DFT results

cubic perovskite SrNbO3, +1.2% biaxial strain in the (001) plane; DFT (PBEsol) (remark: doubtful: the k-mesh, or the interpolation on it, may be too coarse); N(EF): 0.245 states/eV per atom
orthorhombic Rb2VPAs (Immm); DFT (PBE); N(EF): 0.423 states/eV per atom; degree of spin polarisation around EF: 24.44 %; maximum local spin moment: 1.768 Bohr magnetons
hexagonal RhCo intermetallic (P-6m2), +1.5% biaxial strain in the (11-20) plane; DFT (PBEsol); N(EF): 1.113 states/eV per atom; Fermi-surface average of vF: 3.647 10⁵ m/s; degree of spin polarisation around EF: -16.37 %; maximum local spin moment: 1.947 Bohr magnetons; strain energy per atom: 8.093 meV per atom; mean in-plane stress σ∥ (positive = tensile): 7.011 GPa
cubic titanium(IV) sulfide (TiS2) (Fm-3m), at 4 GPa; DFT (PBE); N(EF): 1.222 states/eV per atom; Fermi-surface average of vF: 2.275 10⁵ m/s
monoclinic cadmium gold phosphide CdAuP3 (C2/m), -1% biaxial strain in the (010) plane; PBE+D3(BJ); N(EF): 0.215 states/eV per atom
hexagonal TiWAl intermetallic (P-6m2), at 5 GPa; DFT (r2SCAN); N(EF): 0.394 states/eV per atom; Fermi-surface average of vF: 5.465 10⁵ m/s
V2CO (R-3m), +1% biaxial strain in the (0001) plane; DFT (PBE); N(EF): 0.539 states/eV per atom; Fermi-surface average of vF: 3.972 10⁵ m/s; mean in-plane stress σ∥ (positive = tensile): 4.636 GPa
Zr3N (R-3c); BLYP; N(EF): 0.875 states/eV per atom